Ru3CoNi2Al6 (space group I4/mmm), neutral Co-on-Ru antisite (site 2 of 2), 24-atom cell by SCAN+rVV10 => density of states N(E) averaged over approximately E$_{F}$ ± 0.4 eV 0.309 states/eV per atom
monoclinic Bi$_{2}$Se$_{3}$O$_{10}$ (space group C2/c, #15), Te$_{Se}$ (4-fold site), 1-in-6 replacement by GGA-PBEsol => ΔE$_{sub}$ 0.27 eV
InCu$_{2}$Hf, (110)-oriented film, thickness ~9 Å, Co replacing the outermost Cu atoms by GGA-PBEsol (remark: doubtful) => highest spin moment of any atom 0.140 μB
CuZnAs (space group P-3m1), (0001) surface, 21.6 Å film by HSE => work function φ 5.35 eV
rhombohedral CuAg$_{2}$Mg$_{4}$ (space group R-3m, #166), neutral V$_{Ag}$, pure-element reservoirs, 28-atom supercell by GGA-PBEsol => defect formation energy 0.82 eV
HfSn4S2Se8 (space group P3m1), Ti substituting for Sn (site 2 of 4), 1 in 12 by PBEsol+DMFT => largest paramagnetic-state d-shell local moment at long times 0.000 μB, maximum equal-time d-shell moment 1.372 μB
trigonal In$_{4}$Sr$_{2}$Ba$_{3}$ (space group P-3m1, #164) by MACE-MPA-0 (machine-learned potential) => V/N 38.7 Å3/atom
tetragonal Pd$_{4}$Te (space group P-42$_{1}$c, #114) by SevenNet-l3i5 (machine-learned potential) => second-order elastic constant C$_{44}$ 22.49 GPa, max. Γ phonon freq. (computed cell) 189.2 1/cm, VRH Poisson's ratio 0.408, polycrystalline longitudinal sound velocity 3.784 km s⁻¹, polycrystalline transverse sound velocity 1.491 km s⁻¹, elastic-constant Debye temperature T$_{D}$ 193.2 K
PdS (space group P-3m1), neutral O interstitial, under +2% of biaxial strain in the (0001) plane, 36-atom cell by GGA-PBEsol => largest host-atom relaxation distance 0.728 Å
tetragonal ZnPd$_{9}$Ta$_{2}$ (space group P4/mmm, #123), neutral Pd$_{Ta}$, pure-element reservoirs, 24-atom supercell by r²SCAN => defect formation energy 1.69 eV
BaNb6AgO9 (space group I212121), far pair by r²SCAN => density of states N(E) averaged over approximately E$_{F}$ ± 0.4 eV 0.327 states/eV per atom, pair interaction energy E$_{int}$ (negative values indicate attraction) 0.067 eV
triclinic Ga$_{3}$Zn$_{8}$Sr$_{3}$ (space group P-1, #2) by r2SCAN+D4 => density of states N(E) averaged over approximately E$_{F}$ ± 0.4 eV 0.382 states/eV per atom